First-principles data

formula; symmetry; functional; formation energy [eV/atom]; observed
BeSiO3; Ibca; r2SCAN; -3.0; -
tetragonal Be2ThGe2; P4/nmm, tetragonal; r2SCAN; -0.3; -
cubic InMnCl3; Pm-3m, cubic; r2SCAN; -1.4; -
CsLi3Cl4; I-4m2; r2SCAN; -2.1; -
tetragonal BeTl2Cl4; I-42m, tetragonal; r2SCAN+rVV10; -1.4; -
monoclinic In2BaO4; P2_1/m, monoclinic; PBEsol; -2.0; -
A15 Ta3Au; Pm-3n; PBE; 0.0; -
orthorhombic ReLiO4; Cmc2_1, orthorhombic; r2SCAN+U; -2.1; ReLiO4 (phase not stated): formation enthalpy = -1.8317 eV/atom (298.15 K)
hexagonal CoScSi; P6_3/mmc, hexagonal; r2SCAN; -0.6; -
trigonal BeSiN2; P3m1, trigonal; r2SCAN; -1.2; -
CuNbO3; C2/m; HSE06; -2.1; -
cubic NiKCl3; Pm-3m, cubic; r2SCAN+rVV10; -1.6; -